DFT results

| Formula | Space group | Case | Theory | Remark | Result |
|---|---|---|---|---|---|
| amorphous SiO$_2$ with 4.1 Si-CH$_3$ groups/nm² | - | O atom (in C11H20O2; bonded to H and C; donating an H bond to O) of reacted 2,2,6,6-tetramethyl-3,5-heptanedione (enol) (turned into C12H23O2 (with CH3 from the slab, on Si)), coverage 0.34 per nm² | r2SCAN ΔSCF on r2SCAN+rVV10 geometries | not checked against measurements; one small patch, and a learned potential made the glass; other products may be lower | core-level O 1s binding-energy shift (relative to O bonded to H and C in gaseous Hthd) -0.99 eV; initial-state part of the O 1s shift (relative to O bonded to H and C in gaseous Hthd) -0.45 eV; final-state (screening) part of the O 1s shift (relative to O bonded to H and C in gaseous Hthd) -0.54 eV |
| m-HfO$_2$(010) with TiN(001) top and bottom electrodes | - | O atom (bonded to 2 Hf at 1.97 to 2.01 Å with an angle of 140°; 4.3 Å into the monoclinic HfO2(010) from the electrode's outer plane) in a stack | r2SCAN ΔSCF | atoms' shifts narrowly missed their lab check; one small model of the interface; the stack has a lower, rebuilt form; the shift's zero is unsure by a few tenths of an eV | O 1s core-level shift with respect to the mean binding energy 3–5.5 Å from the metal in m-HfO$_2$(010) -0.40 eV |
| HfZrO$_4$ | Pc | Sr substitutional on Hf (Sr$_\text{Hf}$), polar orthorhombic phase, Hf and Zr in alternate (001) planes, charge -2, atom: O with 1 Zr at 1.99 Å, 1 Hf at 2.01 Å and 1 Sr at 2.26 Å, 2.3 Å from the defect | PBEsol ΔSCF on r2SCAN geometries | such values missed their lab check | O 1s core-level shift relative to the same site in the perfect crystal -0.74 eV; O 1s binding energy minus its site-averaged value in the defect-free lattice -0.96 eV |
| amorphous indium zinc oxide with an atomic In:Zn ratio of 1:5 | - | O atom (neighbours Zn at 1.91 Å (which has 3 O), Zn at 2.01 Å (3 O), In at 2.18 Å (5 O), In at 2.26 Å (5 O); 2.08 Å from the defect) at an O vacancy holding one H (charge -1; as H on metal; the missing O was bonded to 1 In and 3 Zn; nearest metals Zn at 1.8 Å, Zn at 2.2 Å, In at 2.3 Å, Zn at 2.5 Å and Zn at 3.1 Å) | HSE06 ΔSCF on r2SCAN geometries | not checked against measurements; a learned potential made the glass; it may ionize in a larger cell; metals trap two of the electrons, and in HSE06 such forms are almost never as stable as charge +1; without the cell's charged background, about 0.2 eV higher per unit of positive charge | O 1s XPS binding energy shift vs. the mean over O atoms in the defect-free film -0.24 eV |
| SiO$_2$/Si$_{0.25}$Ge$_{0.75}$(001) stack (unstrained substrate) | - | O atom (bonded to 2 Si at 1.62 to 1.63 Å with an angle of 137°; 5.7 Å into the amorphous SiO2 from the interface) in a stack | r2SCAN ΔSCF on HSE06 geometries | atoms' shifts narrowly missed their lab check; one small model of the interface; the alloy is an ordered stand-in | ΔE$_B$(O 1s) referenced to the average line position inside the a-SiO$_2$ layer 0.00 eV |
| Al$_2$O$_3$/GaN(0001) | - | O atom (bonded to 3 Al at 1.73 to 1.84 Å; 1.4 Å from the defect's centre; 3.6 Å into the amorphous Al2O3 from the interface at the Ga face (0001) of GaN) at an O vacancy (charge +2; 2.7 Å into the amorphous Al2O3 from the interface at the Ga face (0001) of GaN) in a stack | r2SCAN ΔSCF on HSE06 geometries | atoms' shifts narrowly missed their lab check; one small model of the interface; the glass has partly ordered; includes a wider rearrangement of the stack; atoms move off their sites | O 1s chemical shift relative to the same atom in the absence of the defect 1.64 eV |
| Si(001)/SiO$_2$/Hf$_{0.5}$Zr$_{0.5}$O$_2$ stack | - | O atom (bonded to 1 Si at 1.61 Å and 1 Zr at 2.04 Å with an angle of 157°; 0.9 Å into the amorphous SiO2 from the SiO2/Hf0.5Zr0.5O2 interface nearest the channel's upper face) in a stack | r2SCAN ΔSCF on HSE06 geometries | atoms' shifts narrowly missed their lab check; one small model of the interface | O 1s core-level shift relative to the mean binding energy inside the amorphous SiO$_2$ on the channel's top face -1.17 eV |
| W(110)/a-Al$_2$O$_3$/W(110) MIM structure with 6.2 added oxygen atoms per nm² | - | O atom (bonded to 2 Al at 1.79 to 1.93 Å and 2 W at 2.25 to 2.27 Å; 1.9 Å into the amorphous Al2O3 from the electrode's outer plane) in a stack | LAK ΔSCF on r2SCAN geometries | atoms' shifts narrowly missed their lab check; one small model of the interface; the stack has a lower, rebuilt form; the shift's zero is unsure by a few tenths of an eV | O 1s CLS vs. mean BE in a-Al$_2$O$_3$ at 3–5.5 Å from the metal -1.02 eV |
| non-crystalline InGaZnO$_4$ | - | O atom (neighbours Zn at 1.93 Å (which has 4 O), Zn at 2.04 Å (4 O), Zn at 2.09 Å (5 O), In at 2.13 Å (5 O); 2.58 Å from the defect) at an O vacancy holding one H (charge +1; as H on metal; the missing O was bonded to 2 In, 1 Ga and 1 Zn; nearest metals Ga at 2.0 Å, In at 2.3 Å, Zn at 2.3 Å, In at 2.4 Å and Zn at 3.3 Å) | r2SCAN ΔSCF | not checked against measurements; a learned potential made the glass; without the cell's charged background, about 0.2 eV higher per unit of positive charge | O 1s XPS binding energy shift vs. the mean over O atoms in the defect-free film 0.40 eV |
| SiO$_2$/Si$_{0.75}$Ge$_{0.25}$(001) stack with the Si$_{0.75}$Ge$_{0.25}$ coherently strained to silicon | - | O atom (bonded to 2 Si at 1.62 to 1.67 Å with an angle of 129°; 5.1 Å from the defect's centre; 0.8 Å into the amorphous SiO2 from the interface) at interstitial H (charge -1; 0.7 Å into the amorphous SiO2 from the interface) in a stack | PBEsol ΔSCF on HSE06 geometries | atoms' shifts narrowly missed their lab check; one small model of the interface; the alloy is an ordered stand-in | core-level shift (CLS) of O 1s from its mean binding energy inside the pristine (defect-free) amorphous SiO$_2$ -1.48 eV; initial-state contribution to the O 1s core-level shift relative to the mean line position inside defect-free amorphous SiO$_2$ -0.46 eV; O 1s binding energy shift arising from final-state effects, relative to the average line inside the amorphous SiO$_2$ in the absence of the defect -1.02 eV |
| amorphous In-Ga-Zn oxide (In:Ga:Zn = 2:1:1) | - | O atom (neighbours In at 2.08 Å (which has 5 O), In at 2.13 Å (6 O), In at 2.16 Å (5 O); 2.86 Å from the defect) at an O vacancy (charge 0; the missing O was bonded to 2 In and 2 Zn; nearest metals Zn at 1.6 Å, Zn at 1.9 Å, In at 2.1 Å, In at 2.5 Å and Ga at 3.4 Å) | LAK ΔSCF on r2SCAN geometries | not checked against measurements; a learned potential made the glass | O 1s XPS binding energy shift vs. the mean over O atoms in the defect-free film -0.18 eV |
| sapphire (Al$_2$O$_3$) | - | F–C complex (F$_\text{O}$–C$_\text{Al}$), charge +2, atom: O with 1 C at 1.31 Å and 1 Al at 2.03 Å, 1.3 Å from the defect | PBEsol ΔSCF on r2SCAN geometries | such values missed their lab check | O 1s XPS chemical shift relative to the defect-free host 3.08 eV |